At the HSE06 level, tetragonal AgZn$_2$InTe$_4$ (I-42m) shows a V/N of 31.5 Å³ per atom.